With r2SCAN+rVV10, we obtain for a (110)-oriented surface of VW₈ (space group I4/mmm, No. 139) (film 13.3 angstroms in thickness) a work function φ of 4.93 eV. With DFT (PBEsol), we obtain for a (010)-oriented surface of MnFe₂Co₂ (space group Fmmm, No. 69) (film 7.9 angstroms in thickness) (remark: doubtful) a work function φ of 5.02 eV. Calculations on a (110)-oriented surface of La₂AuGe (space group Fm-3m, No. 225) (film 10.5 angstroms in thickness) with r2SCAN+SOC yield a work function φ of 2.89 eV. With WC, we obtain for the (11-20) surface of NiAs-type TiSe (space group P63/mmc) (6.7 Å film) a work function φ of 3.99 eV. With DFT (r2SCAN), we obtain for a (100)-oriented surface of Sr₂Ni₃ (space group Immm, No. 71) (film 6.3 angstroms in thickness) a work function φ of 2.73 eV. With DFT (r2SCAN), we obtain for a (10-10) film of La3RuIn (about 13 Å thick (on the ordered crystal's own axes), with Y for the outermost La) a work function φ of 3.13 eV. With rVV10, we obtain for a film with its surfaces parallel to the (100) planes of ZrS (~9 Å thick) a work function φ of 3.59 eV. With DFT (r2SCAN), we obtain for a (100)-oriented surface of UPAs (space group P4/nmm, No. 129) (film 7.6 angstroms in thickness) (remark: doubtful) a work function φ of 4.27 eV. Calculations on the (11-20) surface of ZrAuGa (space group P-6m2) (6.5 Å film) with r2SCAN+SOC yield a work function φ of 4.50 eV. With DFT (r2SCAN), we obtain for a S_Cl center in a sheet of TeAsCl (substitution level 1/12) (remark: doubtful) a work function φ of 5.35 eV. Calculations on the (001) surface of LaCoO3 (space group Pnma) (8.1 Å film) with DFT (PBEsol) (remark: doubtful) yield a work function φ of 4.96 eV. Calculations on the (110) surface of PtAuAg2 (space group Pmm2) (4.6 Å film) with vdW-DF-cx yield a work function φ of 5.27 eV. With hybrid DFT (HSE06), we obtain for a (010)-oriented surface of ordered W₀.₅Mo₀.₅ (space group Amm2, No. 38) (film 4.4 angstroms in thickness) a work function φ of 4.55 eV. Calculations on a (10-11) film of Ta2W3Mo2 (about 11 Å thick (on the ordered crystal's own axes), with Nb for the outermost Ta) with DFT (PBEsol) yield a work function φ of 3.86 eV. With hybrid DFT (HSE06), we obtain for a (010)-oriented surface of VAu (space group P2₁/m, No. 11) (film 8.2 angstroms in thickness) a work function φ of 4.11 eV. With BEEF-vdW, we obtain for a (11-20)-oriented surface of CrV₂MoN₄ (space group P3m1, No. 156) (film 6.8 angstroms in thickness) a work function φ of 4.23 eV.